Simulation summary

the aqueous cleavage of the Al-O bond of Al(OH)2(H2O)-OSi(OH)3 (a cluster model of a silicate of Al) by H3PO4, 3 further explicit waters, etchant at 1 mol/L, a path on which the metal first binds the new group by r2SCAN-D4/SMD//B3LYP-D4 (remark: this method missed its lab check; the metal has fewer neighbors than in many solids, so may react far more easily than its film; the metal may hold too few waters; ωB97M-V's barriers on metals are below measured ones; forms with a further bridge, which can be much lower, were left out) -> Gibbs energy barrier at 25 °C (largest rise from the reactants or any minimum reached first) 44.3 kJ/mol, log10 of the Eyring rate per bond in s⁻¹ (25 °C, 1 mol/L of etchant) 5.0